Task: estimate the PBEsol on r2SCAN+rVV10 geometries result for CaZrO3 in its perovskite form ((111) film, -2% epitaxial strain, P21/c structure, pseudocubic cell with a ≤ b ≤ c) (remark: not checked against measurements).
Answer: average calcium Born charge along a 2.33 e, average Born effective charge of Ca along the b axis 2.45 e, Born effective charge along c averaged over all Ca ions 2.45 e, average zirconium Born charge along a 5.75 e, average Born effective charge of Zr along the b axis 5.85 e and Born effective charge along c averaged over all Zr ions 5.85 e